Q: What does GGA-PBE give for Hf9Mo3CrCo (P6_3/mmc)?
A: The largest spin moment on one atom is 0.000 μB.

Q: What does GGA-PBEsol give for MnNi3O4 (P2/m) (biaxially strained by +1% in the (001) plane) (remark: doubtful: differences from other cells or methods may come from unequal k-meshes, smearings or other settings)?
A: The largest spin moment on one atom is 3.678 μB.

Q: What does PBE+U give for Gd2PdGa10 (I4/mmm)?
A: The largest spin moment on one atom is 6.940 μB.

Experimentally, KCrS2 (R-3m) has an ordered moment of 3.04 μB (for Cr, powder neutron diffraction).
Q: What does r²SCAN give for potassium chromium disulfide (R-3m) (ferromagnetic (0001) planes stacked antiferromagnetically)?
A: The largest spin moment on one atom is 3.097 μB and the energy relative to the ferromagnetic start is 0.01 meV per Cr atom.